First-principles data

| Compound | Symmetry | System | Functional | Shortest P···P pair distance d_min [Å] |
|---|---|---|---|---|
| Zn₄In₄PO₉ | Cm, monoclinic | dopants on nearby sites | r2SCAN | 2.684 |
| Rb₆Zn₃PTe₅ | P1̄, triclinic | dopants on nearby sites | HSE06 | 2.536 |
| Ga15Al9Se12P2S10 | Cm | far pair | r2SCAN+D3(BJ) | 7.894 |
| Ta₂Sn₄Pt₂PSe₁₅ | Cm, monoclinic | dopants on nearby sites | r2SCAN+rVV10 | 2.973 |
| Ti₃Sn₆S₆P₂Se₁₀ | P1, triclinic | dopants on nearby sites | rVV10 | 3.875 |
| Ag₄Hg₂Ge₂PS₇ | Imm2, orthorhombic | dopants on nearby sites | r2SCAN | 3.541 |
| Sr₃Sn₁₂P₂Se₁₃ | P1, triclinic | dopants on nearby sites | r2SCAN | 3.994 |
| Ta7Nb7V7C12P2 | P1 | close pair | r2SCAN | 2.564 |